DFT results

Task: estimate the r2SCAN result for Ba<sub>8</sub>Sr<sub>8</sub>Ca<sub>7</sub>GdMo<sub>8</sub>O<sub>47</sub>N (P1) (remark: without LO-TO splitting).
Answer: highest-frequency Γ mode without LO–TO splitting 943 cm⁻¹

Task: estimate the HSE06 result for SrAcAlTiO6 (F-43m) (remark: without LO-TO splitting).
Answer: highest-frequency Γ mode without LO–TO splitting 802 cm⁻¹